La2Mg4RuCu (Amm2)
functional: r2SCAN
La–Ru nearest-neighbor distance: 2.38 Å
Mg–Cu nearest-neighbor distance: 2.73 Å
La–Cu nearest-neighbor distance: 2.93 Å